Simulation summary

Cd2Mn2SSe3 [P1, #1] by PBEsol+SOC -> computed band-gap energy 1.0 eV
BeFeSi [I4mm], on the lattice of BeOsSi by PBEsol+DMFT -> computed band-gap energy 0.0 eV